Calculated properties

At the r2SCAN meta-GGA level, cesium plutonium oxide (CsPu2O8) (P1) shows a hole mass parallel to the c-axis of 16 m0. At the r2SCAN meta-GGA level, calcium copper germanide (Ca3Cu2Ge4) (C2/m) (remark: metallic, and in good metals electrons carry most of the heat) shows a bulk modulus divided by modulus of rigidity of 1.59, a longitudinal elastic wave velocity (vl) of 4.95 km/s, a shear sound velocity of 2.90 km/s, an average speed of sound of 3.21 km/s, a Debye temperature (ΘD) of 351 K and a minimum lattice thermal conductivity of 0.81 W/m-K. According to r2SCAN meta-GGA, Cs2SeS2 (Cmc2_1) has a bandgap (r2SCAN, SOC not included) of 1.44 eV. According to r2SCAN meta-GGA, praseodymium nickel carbide (PrNiC2) (Amm2) has a second-order elastic constant C44 of 122 GPa, a second-order elastic constant C55 of 91.5 GPa and a second-order elastic constant C66 of 76.2 GPa.